Calculated properties

| Compound | Case | Theory | Remark | Result |
|---|---|---|---|---|
| (-111)-oriented monoclinic HfO<sub>2</sub> after surface hydroxylation (2.3 × 10¹⁴ terminal and 2.3 × 10¹⁴ bridging OH groups/cm²) | surface Hf atom (bonded to 6 O, and to O of the adsorbate; 2.0 Å below the adsorbate-free surface's top heavy atom) beside intact adsorbed hexafluoroacetylacetone (enol), surface coverage 0.76 nm⁻² | HSE06 ΔSCF on r2SCAN+rVV10 geometries | its lab check passed, but had no case like this; at best metastable, as a reacted form is lower; a bond of the surface opens; less sure for a transition metal in a compound | Hf 4f7/2 chemical shift referenced to the substrate's own Hf 4f7/2 line 0.07 eV |
| amorphous InGaZnO4 with 6.9 OH per nm² | Hf atom (in Cl3Hf; bonded to 3 Cl, and to 2 O of the surface) of the adsorbed product of the step O-H* + HfCl4 → O-HfCl3* + HCl, coverage 0.86 per nm² | r2SCAN ΔSCF on r2SCAN+rVV10 geometries | not checked against measurements; one small patch, and a learned potential made the glass; the surface is metastable, as it has a lower form; the product may have lower forms; less sure for a transition metal in a compound | Hf 4f7/2 binding energy shift relative to Hf bonded to 4 Cl in gas-phase HfCl<sub>4</sub> -2.25 eV; initial-state contribution to the hafnium 4f7/2 chemical shift from hafnium with 4 bonded chlorine neighbours in HfCl<sub>4</sub> vapour -1.31 eV; screening term in ΔE<sub>B</sub>(Hf 4f7/2) relative to Hf bound to 4 Cl in HfCl<sub>4</sub>(g) -0.94 eV |
| dimerized Si(100) (2×1) fully covered by NH<sub>2</sub>/H pairs, one per dimer, with the NH<sub>2</sub> groups in line along one side of the row | Hf atom (in Cl3Hf; bonded to 3 Cl, and to 2 N of the surface) of the adsorbed product of the step N-H* + HfCl4 → N-HfCl3* + HCl, surface coverage 0.85 nm⁻² | HSE06 ΔSCF on r2SCAN+rVV10 geometries | not checked against measurements; the product may have lower forms; less sure, as electrons probably drifted into a level that the hole pulls down; less sure for a transition metal in a compound | Hf 4f7/2 binding energy shift relative to Hf bonded to 4 Cl in gas-phase HfCl<sub>4</sub> -3.50 eV |
| (101) face of alpha-cristobalite SiO<sub>2</sub> carrying 4.9 hydroxyls per square nanometre as single silanols | Hf atom (in a molecule with no bond to the surface; bonded to 3 N and 5 C) of intact adsorbed HfCp(NMe2)3, surface coverage 0.61 nm⁻² | HSE06 ΔSCF on r2SCAN+rVV10 geometries | not checked against measurements; less sure for a transition metal in a compound | Hf 4f7/2 BE shift vs. Hf bound to 3 N and 5 C in CpHf(NMe2)3 vapor 0.76 eV |
| Si<sub>3</sub>N<sub>4</sub>(0001) (β phase, NH<sub>2</sub>: 6.0 nm⁻², NH: 6.0 nm⁻²) | Hf atom (in BCl2H5HfN3; bonded to 3 N, and to 4 N of the surface) of the adsorbed product of the step Hf-N-H* + BCl3 → Hf-N-BCl2* + HCl (earlier: HfCl4 binds at N-H and loses Cl as HCl, then NH3 replaces the grafted group's Cl with NH2, releasing HCl (three times)), surface coverage 0.67 nm⁻² | PBEsol ΔSCF on r2SCAN+rVV10 geometries | not checked against measurements; the product may have lower forms; less sure for a transition metal in a compound | Hf 4f7/2 binding energy shift relative to Hf bonded to 4 Cl in gas-phase HfCl<sub>4</sub> -4.81 eV |
| clean (110) face of TiO<sub>2</sub> in the rutile structure | Hf atom (in Cl3Hf; bonded to 3 Cl, and to 3 O of the surface) of the adsorbed product of the step HfCl4 → HfCl3* + Cl*, surface coverage 0.87 nm⁻² | r2SCAN ΔSCF on r2SCAN+rVV10 geometries | not checked against measurements; the product may have lower forms; less sure for a transition metal in a compound | Hf 4f7/2 binding energy shift relative to Hf bonded to 4 Cl in gas-phase HfCl<sub>4</sub> -1.71 eV; initial-state contribution to the hafnium 4f7/2 chemical shift from hafnium with 4 bonded chlorine neighbours in HfCl<sub>4</sub> vapour -0.30 eV; screening term in ΔE<sub>B</sub>(Hf 4f7/2) relative to Hf bound to 4 Cl in HfCl<sub>4</sub>(g) -1.41 eV |
| gaseous methoxo(methyl)bis(methylcyclopentadienyl)hafnium (Hf(MeCp)2Me(OMe)) | Hf atom (bonded to O and 11 C), gas phase, single molecule | RPBE ΔSCF on r2SCAN+rVV10 geometries | its lab check passed, but lacked some of these elements; less sure for a transition metal in a compound | Hf 4f7/2 binding energy shift relative to Hf bonded to 4 Cl in gas-phase HfCl<sub>4</sub> -3.30 eV |
| p(2×2) asymmetric-dimer reconstruction of clean Ge(100) | Hf atom (in Cl3Hf; bonded to 3 Cl, and to 2 Ge of the surface) of the adsorbed product of the step HfCl4 → HfCl3* + Cl*, surface coverage 0.78 nm⁻² | PBEsol ΔSCF on r2SCAN+rVV10 geometries | not checked against measurements; the product may have lower forms; less sure, as electrons probably drifted into a level that the hole pulls down; less sure for a transition metal in a compound | Hf 4f7/2 binding energy shift relative to Hf bonded to 4 Cl in gas-phase HfCl<sub>4</sub> -2.86 eV |
| clean Ru(0001) surface | Hf atom (bonded to 4 Cl, and to 2 Ru of the surface) of intact adsorbed HfCl4, surface coverage 0.99 nm⁻² | RPBE ΔSCF on r2SCAN+rVV10 geometries | not checked against measurements; less sure for a transition metal in a compound | work-function-corrected Hf 4f7/2 binding energy shift vs. Hf with 4 bonded Cl neighbours in HfCl<sub>4</sub> vapour (Φ of the adsorbate-free surface added) -3.61 eV |
| Mo(110), with half a layer of O in threefold hollows (2×1) | Hf atom (in Cl3Hf; bonded to 3 Cl, and to 2 O of the surface) of reacted HfCl4 (split into Cl3Hf (on Mo and O) and Cl (on Mo)), coverage 0.89 per nm² | PBEsol ΔSCF on r2SCAN+rVV10 geometries | not checked against measurements; other products may be lower; less sure for a transition metal in a compound | work-function-corrected Hf 4f7/2 binding energy shift vs. Hf with 4 bonded Cl neighbours in HfCl<sub>4</sub> vapour (Φ of the adsorbate-free surface added) -2.57 eV |
| hydroxylated α-Al2O3(0001), with 15.3 bridging OH per nm² | Hf atom (in C12H30HfN3; bonded to 3 N, and to 3 O of the surface) of the adsorbed product of the step O-H* + Hf(NEt2)4 → O-Hf(NEt2)3* + HNEt2, coverage 0.73 per nm² | PBEsol ΔSCF on r2SCAN+rVV10 geometries | not checked against measurements; the product may have lower forms; less sure for a transition metal in a compound | core-level Hf 4f7/2 binding-energy shift (relative to Hf bonded to 4 N in gaseous Hf(NEt2)4) -0.63 eV |
| MgO with a hydroxylated (111) face carrying bridging OH at an areal density of 13.1 nm⁻² | Hf atom (in C6H18HfN3; bonded to 3 N, and to 3 O of the surface) of the adsorbed product of the step O-H* + Hf(NMe2)4 → O-Hf(NMe2)3* + HNMe2, surface coverage 1.09 nm⁻² | PBEsol ΔSCF on r2SCAN+rVV10 geometries | not checked against measurements; the product may have lower forms; less sure for a transition metal in a compound | XPS chemical shift of Hf 4f7/2 with respect to Hf bonded to 4 N in TDMAHf vapor -2.10 eV |
| clean W(110) surface | Hf atom (in C6H18HfN3; bonded to 3 N, and to 2 W of the surface) of the adsorbed product of the step Hf(NMe2)4 → Hf(NMe2)3* + NMe2*, surface coverage 0.88 nm⁻² | r2SCAN ΔSCF on r2SCAN+rVV10 geometries | not checked against measurements; the product may have lower forms; less sure for a transition metal in a compound | core-level Hf 4f7/2 binding-energy shift (relative to Hf bonded to 4 N in gaseous Hf(NMe2)4, after adding the adsorbate-free surface's work function) -0.43 eV; initial-state part of the Hf 4f7/2 shift (relative to Hf bonded to 4 N in gaseous Hf(NMe2)4, after adding the adsorbate-free surface's work function) 2.17 eV; final-state (screening) part of the Hf 4f7/2 shift (relative to Hf bonded to 4 N in gaseous Hf(NMe2)4, after adding the adsorbate-free surface's work function) -2.60 eV |
| AlN(0001), with OH on three in four of the top Al atoms and H2O on the rest | Hf atom (bonded to 4 Cl, and to 3 O of the surface) of intact adsorbed HfCl4, coverage 1.00 per nm² | PBEsol ΔSCF on r2SCAN+rVV10 geometries | not checked against measurements; the slab has an unscreened polarization field; the surface is metastable, as it has a lower form; at best metastable, as a reacted form is lower; a bond of the surface opens; less sure for a transition metal in a compound | Hf 4f7/2 binding energy shift relative to Hf bonded to 4 Cl in gas-phase HfCl<sub>4</sub> -2.45 eV |